Calculated properties

Mg₂GeO₄ (Fd-3m), +1% biaxial strain parallel to (001) by PET-OMat-S (machine-learned potential) → energy relative to the unstrained cell 1.756 meV/atom, mean in-plane stress, positive in tension 2.641 GPa
ScAlN2 (I41/amd), -4.5% biaxial strain in the (110) plane by hybrid DFT (HSE06) → lattice constant a 4.325 Å, lattice constant c 7.973 Å, density 4.462 g/cm³, mean distance to the nearest neighbour 1.942 Å, shortest distance from Sc to its first shell of neighbours 2.096 Å, longest distance from Sc to its first shell of neighbours 2.165 Å
MgIn₃ (I4/mmm) by DFT (PBEsol) → volume 24 Å³ per atom
SrCo₃Ga₂ (P6/mmm) by hybrid DFT (HSE06) (remark: doubtful) → formation energy -0.2 eV per atom